DFT results

HfB2 (P6/mmm), H trapped at a vacancy of B | PBEsol on rescaled r2SCAN geometries (remark: not checked against measurements) | log10 of the vacancies per host atom needed to trap half of the H (100 °C) -27.5 | log10 of the vacancies per host atom needed to trap half of the H (400 °C) -15.7 | log10 of the vacancies per host atom needed to trap half of the H (800 °C) -10.2
NiSi2 (Fm-3m, no. 225), bound H–vacancy pair, with the vacancy on the Si site, | r2SCAN+rVV10 on rescaled r2SCAN geometries (remark: not checked against measurements) | log10 of the vacancies per host atom needed to trap half of the H (100 °C) -17.0 | log10 of the vacancies per host atom needed to trap half of the H (400 °C) -9.9 | log10 of the vacancies per host atom needed to trap half of the H (800 °C) -6.4